Formula, Space group, Case, lab value, Method, Result
LiCa2PtN2, Pmmm, -, -, r²SCAN+rVV10, E_form -0.8 eV per atom
AuSbTe, C2/m, -, -, DFT-r2SCAN, density of states at the Fermi energy 0.284 per eV per atom
K2SiSb2, Ibam, -, -, "r²SCAN, of the electrons alone, at long wavelengths", birefringence Δn 0.810; refractive index 2.655
Ba2Pd4Sb2Se, P-3m1, -, -, DFT-r2SCAN, width of the photon-energy range with indefinite permittivity 0.30 eV; chroma 15; perceptual lightness L* 68; CIELAB a* 7; b* (yellowness/blueness) 14; smallest principal plasma frequency ħω_p 0.39 eV
CaNi3Ga2, P6/mmm, -, -, DFT-r2SCAN, density ρ 6.65 g/cm3; signed distance to the hull of all other phases (positive above) -34 meV atom⁻¹; cohesive energy of the solid 4.08 eV per atom; density of states at the Fermi energy 0.28 per eV per atom
Zr5Tl3Sn, P63/mcm, -, -, DFT-r2SCAN, atomic volume 23 Å³ per atom
CoRh2IrS6, R-3, -, -, DFT-r2SCAN, maximum local magnetic moment 2.16 μB; magnetisation μ0M 0.00 T; unsigned degree of spin polarisation at EF 0.0 %; FM stabilisation energy against the most favourable competing order -24 meV per magnetic atom
K3HgZn2Sb3, Cmcm, -, -, r²SCAN+rVV10, density ρ 4.78 g/cm3; signed distance to the hull of all other phases (positive above) 3 meV atom⁻¹; cohesive energy of the solid 2.17 eV per atom
Rb2GaCl7, P21/m, -, -, DFT-r2SCAN, net spin moment 0.0 Bohr magnetons per atom
Mg2OsH6, R-3, "gap: HSE06, wavelength: 532, thickness: 500", -, "PBE with spin-orbit coupling, by independent particles and with the shift to HSE06's gap, where absorption reaches 1 per μm", photon energy at α = 1 × 10⁴ cm⁻¹ including spin-orbit coupling (SOC) 4.96 eV
LiTc2Rh3, P-6m2, -, -, isotropic Eliashberg theory in PBEsol, isotropic Eliashberg Tc 3.3 K
α-ThSi2-type LaSi2, -, -, resistivity = 236 μΩ cm (293 K), DFT-r2SCAN, bulk resistivity at room temperature 23 μΩ-cm
hardystonite (Ca2ZnSi2O7), -, -, -, "r²SCAN, averaged at 300 K", avg. mh* 3.71 m_e
MgRh2Ga, Fm-3m, -, -, DFT-PBEsol, E_form -0.7 eV per atom
Ra2AgAu, Amm2, -, -, linear response in PBEsol, dimensionless e-ph coupling constant 0.30
BaGaSnH, P-3m1, -, -, derived from G₀W₀@r²SCAN, computed electronic energy gap Eg in the G0W0 approximation 0.57 eV